Calculated properties

Task: estimate the rev-vdW-DF2 result for the band of the bend of SnH bonded to three Si (2 modes per cell) at the reacting site before the step Cl* + H* → HCl(g) (at neighbouring atoms of two dimers in one row (Si-Cl and Sn-H)) on (001)-oriented silicon (2×1 surface, bare apart from the active site) (cell area 2.4 nm²).
Answer: harmonic wavenumber (intensity-weighted mean) 433 cm-1